Computed values

r2SCAN+U+rVV10 run on Na3Mn5Si8O24 [C2/m] finished: density = 3.49 g/cm³, energy above competing phases = 5 meV/atom; vs observed: density 3.52 g/cm³ (ungarettiite, single crystal, measured specific gravity)
r²SCAN run on LuPt2In [Imm2] finished: formation energy = -1.02 eV per atom